Computed values

α-quartz SiO₂(0001) with a geminal silanol density of 9.7 nm⁻², etch step (*O)2Si(OH)2 + H2O(g) + H2O(g) → (*O)Si(OH)3 + *OH + H2O(g) (H2O breaking the Si-O back bond, with a second H2O as the proton's relay), 1.44 nm² slab model | HSE06-D3(BJ)//r2SCAN+rVV10 with a ωB97M-V cluster correction (remark: not checked against measurements) | simultaneous adsorption energy of both reactant molecules (below zero when bound) -1.05 eV | ΔE (separated reactants → separated products) 0.93 eV | energy of the adsorbed products relative to the separated reactants 0.34 eV
Si(111) with a full layer of H, one on each top Si atom, etch step (*Si)3SiH + HF(g) + NH3(g) → (*Si)3SiF + H2(g) + NH3(g) (HF replacing H, with NH3 as the proton's relay), A = 1.15 nm² per surface cell | r2SCAN+rVV10 (remark: not checked against measurements) | joint adsorption energy of both molecules prior to reaction, with negative values for bound states -0.86 eV | ΔE_rxn (separated reactants → separated products) -1.02 eV | reaction energy before product desorption, relative to the separated reactants -1.21 eV | energy to desorb both gaseous products 0.19 eV
β-Si₃N₄(0001) with a mixed termination of 6.0 NH and 6.0 F per nm², etch step (*N)2(*NH)SiF + HF(g) + NH3(g) → (*N)2SiF2···*NH2 + NH3(g) (HF adding across the Si-N back bond (to *NH), with NH3 as the proton's relay), 1.50 nm² slab model | HSE06-D3(BJ)//r2SCAN+rVV10 (remark: not checked against measurements) | simultaneous adsorption energy of both reactant molecules (below zero when bound) -1.14 eV | ΔE (separated reactants → separated products) 0.32 eV | energy of the adsorbed products relative to the separated reactants -0.16 eV | E_des of the gaseous product 0.48 eV